DFT results

r2SCAN+rVV10 run on YF3(010) (Pnma)/TiC(100) (Fm-3m) interface (remark: an idealized interface; this method failed its lab check) finished: reciprocal of the relaxed-ion interface capacitance per unit area = 1.5 m²/F, additional equivalent oxide thickness (EOT) including ionic relaxation = 0.5 Å